Simulation summary

Within r2SCAN+rVV10, the reaction C2H2(g) → C2H2* (addition to dangling bonds; one C atom bonds to each site) at two neighbouring atoms of a step's edge (bare Si and bare Si) on stepped 4H-SiC(000-1) surface with bilayer steps, H-terminated except at the reaction site (surface supercell of 2.62 nm²) is found to have a length of the new C-Si bond in the product (shorter of two) of 1.92 Å and a length of the new C-Si bond in the product (longer of two) of 1.92 Å.